Rh$_{6}$VTi$_{5}$ (Immm) | PET-OMAD-S (machine-learned potential) | volume 14.2 Å³/atom
Ni$_{2}$Ir$_{4}$W$_{5}$Mo (Cm) | MACE-MPA-0 (machine-learned potential) | volume 14.5 Å³/atom